First-principles data

We ran r2SCAN on Ir interstitial in a-Sc2O3 (Fermi level at mid-gap) (remark: not checked against measurements; a learned potential made the glass) and found that its most stable charge state is 1 e. When an extra rubidium atom in porous organosilicate glass (SiCOH) with a 2:3 methyl-to-Si ratio (Fermi level at mid-gap) is calculated with PBEsol on r2SCAN geometries (remark: not checked against measurements; the glass is a bond-switching model), the most stable charge state is 1 e. When an extra Mg atom in amorphous La2O3 (Fermi level at mid-gap) is calculated with DD-PBE0 on r2SCAN geometries (remark: not checked against measurements; a learned potential made the glass), the most stable charge state is 2 e. When In interstitial in a-In2O3 (Fermi level at mid-gap) is calculated with r2SCAN (remark: not checked against measurements; a learned potential made the glass), the most stable charge state is 3 e. When interstitial platinum atom at the Frank partial dislocation bounding an extrinsic stacking fault in Si in Fd-3m (Burgers vector 1/3⟨111⟩, line along ⟨110⟩, fault plane (111), core structure: 5/7 ring, with every atom fourfold, one defect per 15.4 Å of line) is calculated with HSE06 on r2SCAN geometries (remark: not checked against measurements), the most stable charge state (at the core, Fermi level at mid-gap) is 0.00 e and the most stable charge state (in the bulk, Fermi level at mid-gap) is 0.00 e. When substitutional P on the C site at the Si-core 30° Shockley partial in SiC in F-43m (Burgers vector 1/6⟨112⟩, line along ⟨110⟩, glide plane (111), core structure: glide set, with its core atoms paired along the line, one defect per 12.3 Å of line) is calculated with HSE06 on r2SCAN geometries (remark: not checked against measurements), the most stable charge state (at the core, Fermi level at mid-gap) is 1 e and the most stable charge state (in the bulk, Fermi level at mid-gap) is 1 e. We ran HSE06 on r2SCAN geometries on Cd on Ga's site at the Ga core of the 90° Shockley partial in GaAs in F-43m (Burgers vector 1/6⟨112⟩, line along ⟨110⟩, glide plane (111), core structure: glide set, with the double-period reconstruction, one defect per 16.0 Å of line) (remark: not checked against measurements) and found that its most stable charge state (at the core, Fermi level at mid-gap) is 1 e and its most stable charge state (in the bulk, Fermi level at mid-gap) is -1 e. We ran DD-PBE0 on r2SCAN geometries on Co interstitial in a-SnO2 (Fermi level at mid-gap) (remark: not checked against measurements; a learned potential made the glass) and found that its most stable charge state is 2 e. We ran HSE06 on r2SCAN geometries on Cd on Al's site at the Sb core of the 30° Shockley partial in AlSb in F-43m (Burgers vector 1/6⟨112⟩, line along ⟨110⟩, glide plane (111), core structure: glide set, with its core atoms paired along the line, one defect per 17.5 Å of line) (remark: not checked against measurements) and found that its most stable charge state (at the core, Fermi level at mid-gap) is -1 e and its most stable charge state (in the bulk, Fermi level at mid-gap) is -1 e. We ran HSE06 on r2SCAN geometries on In interstitial in a-HfO2 (Fermi level at mid-gap) (remark: not checked against measurements; a learned potential made the glass) and found that its most stable charge state is 3 e. When interstitial W in a-SiOₓ with stoichiometry parameter x = 1.5 (Fermi level at mid-gap) is calculated with HSE06 on r2SCAN geometries (remark: not checked against measurements; the glass is a bond-switching model; no lower charge was tried), the most stable charge state is 0.00 e. When Co interstitial in a-ZrSiO4 (Fermi level at mid-gap) is calculated with PBEsol on r2SCAN geometries (remark: not checked against measurements; a learned potential made the glass), the most stable charge state is 2 e. We ran HSE06 on r2SCAN geometries on an interstitial metal impurity, Zn, in hydrogenated amorphous Si with 10 at.% H (Fermi level at mid-gap) (remark: not checked against measurements; a learned potential made the glass; no lower charge was tried) and found that its most stable charge state is 0.00 e. When In interstitial in a-LaAlO3 (Fermi level at mid-gap) is calculated with PBEsol on r2SCAN geometries (remark: not checked against measurements; a learned potential made the glass), the most stable charge state is 3 e. We ran DD-PBE0 on r2SCAN geometries on Ni interstitial in a-La2Si2O7 (Fermi level at mid-gap) (remark: not checked against measurements; a learned potential made the glass) and found that its most stable charge state is 2 e. When an Y atom inserted into amorphous SiOCN containing 11% H (Fermi level at mid-gap) is calculated with DD-PBE0 on r2SCAN geometries (remark: not checked against measurements; the glass is a bond-switching model), the most stable charge state is 1 e. When an extra Ir atom in organosilicate glass (SiCOH), CH2 bridge fraction 25% (Fermi level at mid-gap) is calculated with r2SCAN (remark: not checked against measurements; the glass is a bond-switching model), the most stable charge state is 0.00 e. When an extra La atom in amorphous Si4O5N2 (Fermi level at mid-gap) is calculated with r2SCAN+rVV10 on r2SCAN geometries (remark: not checked against measurements; a learned potential made the glass), the most stable charge state is 1 e. We ran HSE06 on r2SCAN geometries on Rh interstitial in a-Ga2O3 (Fermi level at mid-gap) (remark: not checked against measurements; a learned potential made the glass) and found that its most stable charge state is 2 e. We ran HSE06 on r2SCAN geometries on Mg interstitial in a-La2Si2O7 (Fermi level at mid-gap) (remark: not checked against measurements; a learned potential made the glass) and found that its most stable charge state is 2 e. We ran DD-PBE0 on r2SCAN geometries on Co interstitial in a-In2O3 (Fermi level at mid-gap) (remark: not checked against measurements; a learned potential made the glass) and found that its most stable charge state is 3 e. We ran HSE06 on r2SCAN geometries on platinum replacing germanium at the Shockley partial of 90° character in Ge in Fd-3m (Burgers vector 1/6⟨112⟩, line along ⟨110⟩, glide plane (111), core structure: glide set, with the single-period reconstruction, one defect per 16.1 Å of line) (remark: not checked against measurements; an electronic state is unsure) and found that its most stable charge state (at the core, Fermi level at mid-gap) is 0.00 e, its most stable charge state (in the bulk, Fermi level at mid-gap) is 0.00 e, its transition level above the bulk valence band (0/-1, at the core) is 0.43 eV, its transition level above the bulk valence band (+1/0, in the bulk) is 0.08 eV, its transition level above the bulk valence band (0/-1, in the bulk) is 0.47 eV and its transition level above the bulk valence band (-1/-2, in the bulk) is 0.67 eV. When Ti interstitial in a-HfAl2O5 (Fermi level at mid-gap) is calculated with DD-PBE0 on r2SCAN geometries (remark: not checked against measurements; a learned potential made the glass), the most stable charge state is 4 e. We ran HSE06 on r2SCAN geometries on an extra Ag atom in amorphous SiO2 of ordinary density, built by bond switching (Fermi level at mid-gap) (remark: not checked against measurements; the glass is a bond-switching model) and found that its most stable charge state is 1 e.